Calculated properties

We ran r2SCAN meta-GGA on a SrAs2O6(10-11) slab (P-31m, trigonal) and found that its Ead of H2O on a metal(loid) cation is -0.98 eV, its Ead of CO on a metal(loid) cation is -0.31 eV and its E_ads(CO) − E_ads(H2O) on a metal or metalloid ion is 0.67 eV. When Mo16CoNi31 (Fmm2) is calculated with r2SCAN meta-GGA, the calculated density is 9.82 g/cc, the decomposition energy (negative if stable) is 11 meV atom⁻¹, the cohesive energy is 5.02 eV/atom and the D(EF) is 0.67 per eV per atom. When V on Si's site in keatite (SiO2) (P43212) is calculated with the study of a defect (r2SCAN, against HSE06's band edges), the formation energy of the defect with the Fermi level at mid-gap, under growth conditions that favour it is 1.10 eV. When the (11-20) surface of La2Rh2Zn15 (R-3m) is calculated with r2SCAN meta-GGA, the surface energy γ is 1.16 J/m^2. When PdLa3Cl3 (I4132, cubic) is calculated with r2SCAN+rVV10, the magnetization M is 0.00 μB per atom. When CaCoOS (P63mc) is calculated with r2SCAN+rVV10, the mean atomic volume is 16.4 Å3/atom. Measurements on In4Te3 (Pnnm) find a band gap of 0.48 eV (In4Se3 type, orthorhombic, direct). We ran r2SCAN+rVV10 on tetraindium tritelluride (Pnnm, orthorhombic) and found that its theoretical energy gap is 0.33 eV. When Mo3Nb6Ti (P21/m, monoclinic) is calculated with r2SCAN meta-GGA, the equilibrium crystal shape (ECS) elongation is 1.01, the flatness of the Wulff construction is 1.01, the Wulff-averaged surface energy is 2.53 J/m^2, the E_form (5 nm NP) is 0.268 eV/atom and the equilibrium morphology sphericity is 0.95. We ran r2SCAN meta-GGA on Al3Ag2Y (P6/mmm, hexagonal) and found that its calculated density is 5.72 g/cc, its decomposition energy (negative if stable) is -1 meV atom⁻¹, its cohesive energy is 3.80 eV/atom and its D(EF) is 0.24 per eV per atom. When a wolframite indium niobate(010) slab (slab: large) is calculated with RPBE, the adsorption energy of OH calculated with the RPBE functional is 2.15 eV. We ran r2SCAN meta-GGA on a HfPd23Sr8O32(101) slab (I-4m2, tetragonal) and found that its surface energy γ is 1.51 J/m^2. We ran r2SCAN meta-GGA on the dilute limit of As doping in VTa2C2 (R-3m, rhombohedral) and found that its solution energy of As on the C site is 2.61 eV, its ΔH_sol(As on C site) at saturation is 3.40 eV and its relaxation volume of As on the C site is 12.2 Å³.